Task: estimate the r2SCAN shifted to the HSE06 gap+SOC result for Sr2ZnUO6 (#14).
Answer: refractive index at 589 nm (at 13° from c) 2.04, refractive index at 589 nm (along b) 2.04 and refractive index at 589 nm (at 23° from a) 2.05

Task: estimate the r2SCAN+rVV10 result for C3H4Cl2N4O4 (#9).
Answer: electrons per atom (filled shells, C 2p) 2.3, band centre from the valence band top (filled shells, C 2p) -5.61 eV, electrons per atom (filled shells, H 1s) 0.6, band centre from the valence band top (filled shells, H 1s) -5.20 eV, electrons per atom (filled shells, O 2p) 4.3 and band centre from the valence band top (filled shells, O 2p) -4.37 eV

Task: estimate the DFT-r2SCAN result for Ni3IrGe4 (Pm).
Answer: electrons per atom (filled shells, Ni 3d) 8.9, band centre from the Fermi level (filled shells, Ni 3d) -2.39 eV, electrons per atom (filled shells, Ir 5d) 8.1, band centre from the Fermi level (filled shells, Ir 5d) -3.41 eV, electrons per atom (filled shells, Ge 4s) 1.5 and band centre from the Fermi level (filled shells, Ge 4s) -9.20 eV

Q: What does DFT-r2SCAN give for Ni4PtCu4 (I4/mmm)?
A: The states at the Fermi level per eV per atom of its element (Ni 3d) is 1.25, the states at the Fermi level per eV per atom of its element (Pt 5d) is 0.48 and the states at the Fermi level per eV per atom of its element (Cu 3d) is 0.18.

Q: What does r2SCAN+rVV10 give for C10H16MoN6 (#2)?
A: The electrons per atom (filled shells, Mo 4d) is 4.7, the band centre from the valence band top (filled shells, Mo 4d) is -2.80 eV, the electrons per atom (filled shells, C 2p) is 2.5, the band centre from the valence band top (filled shells, C 2p) is -7.55 eV, the electrons per atom (filled shells, N 2p) is 3.4 and the band centre from the valence band top (filled shells, N 2p) is -5.71 eV.

Q: What does DFT-r2SCAN give for LiTlSrO3 (#11)?
A: The field gradient Vzz (Li) is 0.045 ×10²¹ V/m², the field gradient's asymmetry (Li) is 0.98, the quadrupole coupling size (Li) is 0.043 MHz, the highest NQR line (Li) is 0.025 MHz, the field gradient Vzz (Tl) is -18.0 ×10²¹ V/m² and the field gradient's asymmetry (Tl) is 0.39.

Task: estimate the DFT-r2SCAN result for PrGeSi (#74).
Answer: interband ε2 (0.5 eV) 60, interband ε2 (0.75 eV) 52, interband ε2 (1 eV) 42, interband ε2 (1.25 eV) 37, interband ε2 (1.5 eV) 30 and interband ε2 (2 eV) 18

Task: estimate the DFT-r2SCAN result for SrGaS3 (#2).
Answer: quadrupole coupling size (Ga) 28.4 MHz and highest NQR line (Ga) 15.3 MHz

Task: estimate the DFT-r2SCAN result for Ag2Au4Ga3 (#64).
Answer: colour CIELAB (L*) 88, colour CIELAB (a*) 1, colour CIELAB (b*) 6 and colour CIELAB (C*) 6

Q: What does DFT-HSE06 give for Fr5Ce2F12 (C2/m)?
A: The computed band gap is 0.16 eV.

Q: What does DFT-r2SCAN give for Li2BaSnTe4 (#121)?
A: The r2SCAN gap without the coupling is 0.84 eV.

Q: What does DFT-r2SCAN give for Sc4IrPd2Sn (#166)?
A: The wavelength (dip in reflectance) is 490 nm and the reflectance (dip in reflectance) is 35 %.

Q: What does DFT-r2SCAN give for WFe5Ir6 (#71)?
A: The mean Bader charge (W) is 1.14 e, the mean Bader charge (Fe) is 0.73 e and the mean Bader charge (Ir) is -0.80 e.

Q: What does DFT-r2SCAN give for Ti6CuSe2 (#189)?
A: The electrons per atom (filled shells, Ti 3d) is 3.1, the band centre from the Fermi level (filled shells, Ti 3d) is -1.60 eV, the electrons per atom (filled shells, Cu 3d) is 9.5, the band centre from the Fermi level (filled shells, Cu 3d) is -4.13 eV, the electrons per atom (filled shells, Se 4p) is 4.5 and the band centre from the Fermi level (filled shells, Se 4p) is -5.93 eV.

Task: estimate the r2SCAN+rVV10 result for C9H12O3S (#4).
Answer: electron density of states mass 2.2 m_e, effective density of conduction states at 300 K 8.1e+19 per cm³, distance to the next conduction band 0.21 eV, hole mass 14 m_e, hole density of states mass 17 m_e and effective density of valence states at 300 K 1.7e+21 per cm³

Q: What does DFT-r2SCAN give for NiMnPdS4 (#74)?
A: The electrons per atom (filled shells, S 3p) is 4.6 and the band centre from the Fermi level (filled shells, S 3p) is -4.27 eV.

Task: estimate the DFT-HSE06 result for MnHfO3 (#148).
Answer: sizes of the largest moments within atomic spheres (Mn) 4.24 μB

Task: estimate the DFT-r2SCAN result for PuZrB4 (#191).
Answer: states at the Fermi level per eV per atom of its element (Pu 6d) 0.28, states at the Fermi level per eV per atom of its element (Pu 5f) 0.82, states at the Fermi level per eV per atom of its element (Zr 4d) 0.34 and states at the Fermi level per eV per atom of its element (B 2p) 0.074

Q: What does DFT-r2SCAN give for ZrNb3B4 (Pmm2)?
A: The shear modulus is 189 GPa, the Young's modulus is 450 GPa, the Poisson ratio is 0.19, the density is 7.20 g/cm³, the hydrostatic bulk modulus is 243 GPa and the universal anisotropy index is 0.11.

Q: What does DFT-r2SCAN give for Ti2CoSi2 (P4/mbm)?
A: The shear modulus is 123 GPa, the Young's modulus is 299 GPa, the Poisson ratio is 0.22, the density is 5.15 g/cm³, the hydrostatic bulk modulus is 177 GPa and the universal anisotropy index is 0.22.

Task: estimate the DFT-HSE06 result for Kurrol's salt (sodium metaphosphate) (#14).
Answer: computed least direct gap 7.06 eV and computed band gap with spin-orbit coupling 7.06 eV

Task: estimate the DFT-r2SCAN result for ScRhGa (#189).
Answer: volume 16.8 Å³/atom

Q: What does DFT-r2SCAN give for FeRh2Ir2 (#71)?
A: The mean Bader charge (Fe) is 0.76 e, the mean Bader charge (Rh) is 0.01 e and the mean Bader charge (Ir) is -0.38 e.

Q: What does DFT-r2SCAN give for trizinc bis(orthophosphate) (#14)?
A: The mean Bader basin volume (Zn) is 9.7 Å³, the mean Bader basin volume (P) is 2.7 Å³ and the mean Bader basin volume (O) is 13.8 Å³.